TaTi3N4 (No. 164) by GGA-PBE => mean density of states in a window of roughly ±0.4 eV centred on E_F 0.606 states/eV per atom
In2Ga3AlSb2As4 (No. 8) by r²SCAN => enthalpy of mixing ΔH_mix from the Cm end members In2Ga3AlAs6 and In2Ga3AlSb6 16.16 meV atom⁻¹